DFT results

* CF2 adsorbed on Ge(100)-(2×1), with one Cl on each dimer atom, coverage 0.78 per nm², intact: r2SCAN+rVV10 (remark: distant slab atoms move, so it may depend on the cell's size; at best metastable, as a reacted form is lower in r2SCAN+rVV10; a bond of the surface opens) shortest bond from adsorbate C to surface Ge 2.09 Å, maximum adsorption-induced C–F bond length change 0.078 Å